Compound; Symmetry; System; Method; Result
magnesium indium selenide (MgIn2Se4); -; two-dimensional structure; HSE06@PBE; calculated smallest direct gap 1.668 eV
tantalum diselenide (TaSe2); P63/mmc; -; PBE+D3(BJ); formation energy -0.81 eV per atom